At the ωB97M-V//r²SCAN+rVV10 level, AlEt3 adsorbed on dried amorphous SiO2, with strained, exposed Si and 1.4 free OH per nm² (molecular adsorption, coverage 0.69 nm⁻²) (remark: the same calculation in r2SCAN+rVV10 missed its lab check; one small patch, and a learned potential made the glass; counts from the monomer, though the vapour can be largely dimers; the surface is metastable, as it has a lower form; at best metastable, as a reacted form is lower in r2SCAN+rVV10) shows an adsorption energy, negative when adsorption is favourable of -1.23 eV.